Computed values

compound	symmetry	method	E_form [eV/atom]
ordered Ga₀.₈Al₀.₂As	I4̄	r2SCAN meta-GGA	-0.49
Au2Si3Bi	P21/m	r2SCAN meta-GGA	0.08
FeRhAl₂	I4/mmm	r2SCAN meta-GGA	-0.68
LiZr₈CoPd₈Pb₈	F4̄3m	r2SCAN meta-GGA	-0.54